First-principles data

Crystal, Space group, System, Method, Remark, Result
hP16-tungsten triboride, "P6₃/mmc, #194", "neutral W vacancy (V_W) (site 2 of 2), simulation box of 48 atoms", mBEEF, -, density of states within about 0.4 eV of the Fermi level 0.142 states/eV per atom
Pd₃NiTi₄Hf₄, "Pm, #6", -, DFT (r2SCAN), -, density of states within about 0.4 eV of the Fermi level 0.944 states/eV per atom; energy of mixing from HfTiNi and HfTiPd in the Pnma structure 2.628 meV/atom
Cu₄PtNb, "F-43m, #216", "Cu-site Au (Au_Cu), 1 of 16 replaced", DFT (r2SCAN), -, density of states within about 0.4 eV of the Fermi level 0.476 states/eV per atom
Bi₄Au₂Rh, "C2/m, #12", "neutral Rh vacancy (V_Rh), simulation box of 28 atoms", hybrid DFT (HSE06), -, density of states within about 0.4 eV of the Fermi level 0.395 states/eV per atom
Ge₃Si₁₁C₂, "P1, #1", -, DFT (r2SCAN), -, density of states within about 0.4 eV of the Fermi level 0.086 states/eV per atom
Sn₂Ru₃S₂, "R-3m, #166", "neutral Sn vacancy (V_Sn) (6-fold site), simulation box of 28 atoms", optB88-vdW, -, density of states within about 0.4 eV of the Fermi level 1.087 states/eV per atom
InNiLa, "P31m, #157", "In-site Cd (Cd_In), 1 of 9 replaced", r2SCAN+SOC, -, density of states within about 0.4 eV of the Fermi level 0.694 states/eV per atom
IrV₂Ti, "F-43m, #216", "neutral Ir vacancy (Vac_Ir), simulation box of 32 atoms", r2SCAN+D3(BJ), "doubtful: the cells may be in different spin or electronic states, so their differences needn't come from the stated change", density of states within about 0.4 eV of the Fermi level 0.658 states/eV per atom; net spin moment of the cell 9.246 μB